Mo3ReS4Se4 [No. 187], biaxially strained by -1% in the (0001) plane; PBE+D3(BJ); average DOS within approximately ±0.4 eV of the Fermi level: 0.261 states/eV per atom; DOS spin polarization near E_F: 17.34 %; E_strained − E_unstrained: 2.670 meV per atom; average of the two in-plane principal stresses (tension taken as positive): -2.095 GPa
Al2SeS [P3m1]; PBE+D3(BJ); lowest q = 0 optical phonon frequency ν_opt (minus sign if imaginary): 23.04 cm⁻¹